Computed values

compound; space group; case; method; remark; result
Mo; #229; randomly distributed B interstitials, 12.0 per 100 lattice sites; DFT-PBEsol; -; "shortest distance from B to the nearest B 1.75 Å; shortest distance from B to the nearest Mo 1.99 Å; shortest distance from Mo to the nearest Mo 2.39 Å"
a-HfO2 slab with 6.7 surface OH per nm²; -; tricarbonyl(2,3-dimethylbutadiene)ruthenium adsorbed, 1.19 nm² cell, gas at 10 Pa; transition-state theory on HSE06-D3(BJ)//r²SCAN+rVV10; "not checked against measurements; one patch of a glass that a learned potential made"; log10 of the equilibrium fractional coverage by the intact molecule, ignoring reactions (250 °C) -2.7
Si(111) covered by 1 ML H (one per top Si atom); -; etch step (*Si)Si(OH)3 + H2O(g) → *SiH + Si(OH)4(g) (H2O breaking the last Si-Si back bond), 1.15 nm² cell; transition-state theory on r²SCAN+rVV10; "this method missed its lab check on barriers; the reference surface relaxed to a lower form"; "log10 of the rate of crossing the barrier in s⁻¹ (from the gas at 1 Torr, per free site, 25 °C) -13.5; log10 of the rate of crossing the barrier in s⁻¹ (from the gas at 1 Torr, per free site, 250 °C) -6.9; log10 of the rate of crossing the barrier in s⁻¹ (from the gas at 1 Torr, per free site, 600 °C) -3.3; log10 of the rate constant of crossing the barrier in s⁻¹ (from the adsorbed state, 25 °C) -10.2; log10 of the rate constant of crossing the barrier in s⁻¹ (from the adsorbed state, 250 °C) -0.6; log10 of the rate constant of crossing the barrier in s⁻¹ (from the adsorbed state, 600 °C) 4.5"
corundum (Al2O3); -; point defect Ca_Al, net spin 1 μB at charge 0 and 0 μB at charge -1; DD-r²SCAN; such barriers missed their lab check, and real ones can be far lower; Marcus capture barrier (hole capture at charge -1) 0.01 eV
the gas-phase ligand exchange SiH2Cl2 + SiH2Cl2 → SiHCl3 + SiH3Cl; -; -; PBE0-D3(BJ)//ωB97X-D3(BJ); not checked against measurements; activation enthalpy at 298 K (from separated reactants, singlet path) 153.9 kJ/mol
CH4* → CH3* + H* on Ir(111) already carrying 7.8 × 10¹⁴ CH/cm²; -; 1.03 nm² cell; rev-vdW-DF2; -; "C-H distance in the transition state (breaking bond) 1.52 Å; magnitude of the transition state's imaginary frequency (rigid slab) 882 cm-1; net Bader charge on the adsorbate in the transition state 0.01 e; zero-point correction to the forward barrier -0.10 eV"
HfCp2Cl2 adsorbed on amorphous SiO2 with 2.1 OSiMe3 and 2.1 OH per nm²; -; coverage 0.69 per nm², intact; r²SCAN+rVV10; "one small patch, and a learned potential made the glass; the surface is metastable, as it has a lower form"; "net Bader charge on the adsorbate 0.03 e; vacuum level shift on adsorption -0.04 eV"
beta-Ga2O3; #12; V_Ga–F_O, charge -2, on the Ga site with 4 O at 1.84 to 1.87 Å, the Ga site with 4 O at 1.84 to 1.87 Å, the Ga site with 4 O at 1.84 to 1.87 Å and the O site with 3 Ga at 1.84 to 1.94 Å, atom: O with 3 Ga at 1.89 to 1.94 Å, 2.0 Å from the defect; r²SCAN ΔSCF; such values missed their lab check; "core-level O 1s binding-energy shift (relative to the same site in the perfect crystal) -1.83 eV; core-level O 1s binding-energy shift (relative to the mean over O's sites in the perfect crystal) -1.73 eV; initial-state part of the O 1s shift (relative to the same site in the perfect crystal) -1.91 eV; final-state (screening) part of the O 1s shift (relative to the same site in the perfect crystal) 0.08 eV"
nitrogen–cobalt neutral-atom pair in isolation; -; lowest electronic state found, spin-unrestricted; scalar-relativistic CCSD(T); unlike r2SCAN's; "net number of unpaired spins (0.5 Å apart) 0.00; net number of unpaired spins (0.7 Å apart) 0.00; net number of unpaired spins (0.8 Å apart) 0.00; net number of unpaired spins (0.9 Å apart) 0.00; net number of unpaired spins (1 Å apart) 0.00; net number of unpaired spins (1.1 Å apart) 0.00"
interstitial oxygen in amorphous InGaZnO4 quenched at 3 K/ps; -; at a site where it rests at charge 0 as a peroxide ion, with O bonded to Zn at 2.08 Å, Ga at 2.20 Å, Zn at 2.21 Å, and O bonded to Ga at 1.93 Å, In at 2.20 Å, Fermi level at the conduction band minimum, against ½O2; hybrid DFT (HSE06); "a learned potential made the glass; not checked against measurements, and a related check on crystals missed; a single hole may be bound too weakly; one site in one model"; formation energy (charge -1) 0.01 eV
gaseous SeH(NHMe); -; name: hydrido(methylamido)selenium; binary-encounter-Bethe (BEB) theory on Hartree-Fock orbitals with an ωB97M-V threshold; not checked against measurements; "peak total electron-impact ionization cross section 9.58 Å²; electron energy at the peak of the ionization cross section 68 eV"
an intermediate of the gas-phase ligand exchange Co(tmeda)Cl2 + BH3 → CoH(tmeda)Cl + BH2Cl; -; "quartet, with both the old and the new bonds; tmeda: tetramethylethylenediamine"; ωB97X-D3(BJ); -; "entropy at 298 K and 1 bar relative to the separated reactants -150.5 J/(mol K); Co-B distance (additional bond between the two reactants) 2.56 Å; Co-B Mayer bond order (additional bond between the two reactants) 0.18; total Hirshfeld charge on the first reactant's atoms 0.30 e; net spin population on the first reactant's atoms 2.94"
free-standing (100) slab of polar orthorhombic (Pca21) ZrO2 with 6 cation layers; -; polar axis c, with 2 H2O taken up on each face per 26 Å² cell; HSE06 on r²SCAN+rVV10 geometries; "not checked against measurements; sensitive to the arrangement of H; the k-mesh can miss a band edge"; "ionisation energy (mean of both faces) 7.14 eV; electron affinity (mean of both faces) 1.45 eV; theoretical band gap (counting any surface states) 5.69 eV"
bixbyite In2O3; #206; point defect La_i, in the lowest form on its migration path; DFT (r2SCAN); not checked against measurements; "relaxation volume (charge +3, Fermi level at the valence band top) 22.5 Å³; relaxation volume (charge +3, Fermi level at the conduction band bottom) 38.7 Å³"
cubic GaAs; -; V_Ga–N_As, charge -1, spin 1, about Cs symmetry, nucleus: As with 3 Ga at 2.44 to 2.46 Å, with the most spin, mean of 2 alike; PBEsol on HSE06 geometries; "the isotropic part lacks core polarization; in a test radical the isotropic part was over 25% off the all-electron value"; "isotropic ⁷⁵As hyperfine coupling a 136 MHz; axial ⁷⁵As hyperfine coupling b (A∥ = a + 2b) 46.7 MHz"
Fe adatom on free-standing 1H-MoS2 monolayer with a MoS_3 vacancy cut from the upper face, one Mo removed with three of its S neighbours; -; where it lands from above; r²SCAN+rVV10; this method missed its lab check; height above the sheet's mid-plane -0.18 Å
the reaction Al(EtCp)Cl* → AlCl* + (EtCp)* on Al/Co-terminated CoAl(110); -; -; r²SCAN+rVV10//rev-vdW-DF2; "this method puts whole depositions too far uphill; the slab's lower magnetic state isn't used"; reaction energy (each species adsorbed separately) 0.25 eV
Al7BN8; Cm; Zn on Al's site, an ordered alloy, on the 4b site with 4 N neighbours at a mean 1.90 Å; hybrid DFT (HSE06); "a further charge may be stable; not checked against measurements"; lowest stable charge -1 e
amorphous In-Ga-Zn oxide (In:Ga:Zn = 1:3:2); -; "In atom (neighbours O at 2.08, 2.11, 2.11, 2.14, 2.26 and 2.27 Å; nearest metal Ga at 3.08 Å; 5.13 Å from the defect) at an O vacancy holding one H (charge 0; as H on metal; the missing O was bonded to 1 In, 1 Ga and 1 Zn; nearest metals Zn at 1.8 Å, Ga at 1.8 Å, In at 2.5 Å, Ga at 3.1 Å and Zn at 3.2 Å)"; LAK on r²SCAN geometries; "a learned potential made the glass; this form is never the stable one in HSE06"; "net s spin on the atom (in its PAW sphere) 0.002 electrons; net p spin on the atom (in its PAW sphere) 0.002 electrons; net d spin on the atom (in its PAW sphere) 0.001 electrons"
wurtzite AlN with 16.7% Y on the cation sublattice; -; stress-free, one quasi-random Al40Y8N48 cell, lowest unconstrained path found for polarization reversal in 48 formula units; DFT-PBEsol; not checked against measurements; switching barrier 60.8 meV per formula unit
gaseous GeH3(NCO); -; name: (isocyanato)germane; PBE0-D3(BJ)//ωB97X-D3(BJ); not checked against measurements; "vertical ionization energy 10.60 eV; adiabatic ionization energy 10.32 eV; adiabatic electron affinity 0.05 eV; anion vertical detachment energy 2.18 eV"
the gas-phase dissociation WCl5 → WCl4 + Cl; -; -; CCSD(T)//ωB97X-D3(BJ); not checked against measurements; bond dissociation energy at 0 K 2.73 eV
amorphous In-Ga-Zn oxide (In:Ga:Zn = 4:2:3); -; "O atom (neighbours In at 2.08 Å (which has 5 O), In at 2.09 Å (5 O), In at 2.11 Å (4 O); 2.45 Å from the defect) at interstitial H (charge -1; as H on metal; nearest metals In at 1.8 Å, In at 2.2 Å, Zn at 2.4 Å, In at 2.5 Å and In at 3.1 Å)"; HSE06 ΔSCF on r²SCAN geometries; "not checked against measurements; a learned potential made the glass; usually not the lowest form at this charge; without the cell's charged background, about 0.2 eV higher per unit of positive charge"; core-level O 1s binding-energy shift (relative to its element's mean in the defect-free film) -0.58 eV
one W atom on free-standing graphene with a divacancy whose 4 rim atoms are replaced by N and O in turn; -; -; RPBE on r²SCAN+rVV10 geometries; "not checked against measurements; a trap on the path costs more to leave; assumes that the spin changes freely; leaving the opening costs more"; barrier to pass through the sheet from where it lands 2.58 eV